DFT results

FeCoBe2 (I4/mmm) | DFT-r2SCAN | width of the hyperbolic range of photon energy: 0.00 eV | chroma C*: 4 | lightness L*: 80 | redness a*: 1 | yellowness b*: 3 | least plasma energy over polarisations: 3.76 eV
GeSbSe (No. 17) | r2SCAN+D4 | density: 5.18 g/cm³
BaRe2O6 (No. 55) | DFT-r2SCAN | least plasma energy over polarisations: 0.64 eV | ratio of the second-greatest to the greatest of the three principal plasma energies: 0.13 | share of sunlight that a flat surface absorbs: 45 % | transmittance of daylight through a film 10 nm thick: 75 % | plasmonic quality −ε1/ε2 at 633 nm: 0.89 | reflectance at 633 nm: 62 %
Co3Ni3CuSi14 (No. 146) | DFT-r2SCAN | volume: 12.8 Å³ per atom
KMoS (No. 176) | DFT-r2SCAN | formation energy: -0.73 eV per atom
iron dioxide (No. 12), double counting: following, bands: pbesol, kelvin: 600, wavelength: 633 | PBEsol+DMFT at 600 K with no U on the anions | gap of the paramagnet in DMFT's optics: 2.2 eV | reflectance at 633 nm by DMFT: 11 % | absorption coefficient at 633 nm by DMFT: 0.0 per μm | photon energy at which an insulator's absorption reaches 5 per μm by DMFT: 2.8 eV | solar absorptance of a 200 nm film by DMFT: 14 %
Sc4Mg4O3 (No. 216) | r2SCAN+rVV10 (remark: the magnetic order is undecided) | net magnetic moment: 0.21 μB per atom
CaSnB2O6 (No. 148), temperature: 300 | Boltzmann equation in PET-MAD, on a structure that the potential relaxed and DFT didn't | share of the lattice thermal conductivity that is tunnelling between modes at 300 K by the Boltzmann equation in a learned potential: 2.55 % | share of the heat-carrying phonons' scattering that is by four-phonon collisions at 300 K by the Boltzmann equation in a learned potential: 4.4 % | free path beyond which half of the heat is carried at 300 K by the Boltzmann equation in a learned potential: 48.2 nm | lattice thermal conductivity along a at 300 K by the Boltzmann equation in a learned potential: 12.33 W/(m K) | lattice thermal conductivity along b at 300 K by the Boltzmann equation in a learned potential: 12.33 W/(m K) | lattice thermal conductivity along c at 300 K by the Boltzmann equation in a learned potential: 7.83 W/(m K)
SrBiO2I (No. 62) | r2SCAN+rVV10 | net magnetic moment: 0.00 μB per atom
Cu2ZnTiS4 (No. 82), (100) surface | DFT-r2SCAN | surface energy: 0.66 J/m²
ZnGe7As2 (I-4m2) | DFT-r2SCAN | computed band gap: 0.00 eV
Pb2WO5 (No. 12), temperature: 900, bands: hse06, carriers: electrons, doping: 19 | AMSET without the carriers' screening of phonons (r2SCAN's bands fitted to HSE06's, with spin-orbit coupling) | Seebeck coefficient with 10¹⁹ electrons per cm³ at 900 K by AMSET: -454 μV/K | peak power factor with electrons at 900 K by AMSET: 1.5 μW/(cm K²) | peak power factor with electrons at 900 K by AMSET along the best axis: 1.9 μW/(cm K²) | ratio of the best axis's peak power factor with electrons at 900 K by AMSET to the worst axis's at that doping: 3.6 | peak figure of merit with electrons at 900 K for an assumed lattice: 0.13
Pt2SnBi (P-6m2), (11-20) surface | DFT-r2SCAN | work function: 4.54 eV
lanthanum dodecaboride (No. 225), spin-orbit: if heavy | DFT-r2SCAN | logarithmic mean energy of the phonons that couple: 53.7 meV | product of λ and the phonons' mean square energy in r2SCAN, with any correction for spin-orbit coupling: 1627 meV²
Ti2NiB2 (Cmmm) | DFT-r2SCAN | bulk modulus: 214 GPa
Ti4InC3 (No. 194) | DFT-r2SCAN | bulk modulus: 176 GPa